Computed values

Task: estimate the PBEsol result for the band of the N-C stretch of CH2 bonded to C and N (mixed with the N-C stretch of CH3 bonded to N; the higher in wavenumber of 2 such; one mode per cell) at the reacting site before the step (O)2Hf(NEtMe)2* + H2O → (O)2Hf(NEtMe)(OH)* + HNEtMe (earlier: Hf(NEtMe)4 binds at O-H and loses NEtMe as HNEtMe, then the grafted group loses NEtMe as HNEtMe to another O-H) on a-SiO₂ surface at a coverage of 4.1 OH/nm² (1.5 nm² cell) (remark: not checked against measurements; one small patch, and a learned potential made the glass; rough, from few k-points).
Answer: I_IR per cell (in-plane, x + y) 59 km/mol